optB88-vdW predicts that SnIn$_{15}$Rh$_{4}$Ca$_{4}$ (space group Amm2, No. 38) has a density of states N(E) averaged over approximately E$_{F}$ ± 0.4 eV of 0.270 states/eV per atom.